Simulation summary

We ran r²SCAN+rVV10 on rescaled rev-vdW-DF2 geometries on the Si-terminated IrSi(011) surface covered by a layer of F atoms (b<a<c, F areal density 5.1 nm⁻²) (remark: the same calculation in rev-vdW-DF2 missed its lab check on pure metals) and found that its mean adsorption energy per F atom, F taken from gaseous HF minus ½ H2, negative if exothermic is -1.75 eV.